Calculated properties

[GGA-PBEsol] AlGa3Sb2As2 (Amm2) (remark: doubtful: the gap is so narrow that the bands may be crossed or inverted): calculated band gap = 0.1 eV
[HISS] intermetallic Au5Cu (No. 123), (110) surface plane, 8.1 Å thin film (remark: doubtful: it includes the strain energy of another functional's geometry): surface energy = 1.1 J/m2
[PET-OMAD-S (machine-learned potential)] intermetallic BaSrPt2Ga2 (No. 164): formation energy = -0.8 eV/atom
[r²SCAN] CN3Nb3Ti (No. 160): volume = 11 Å³/atom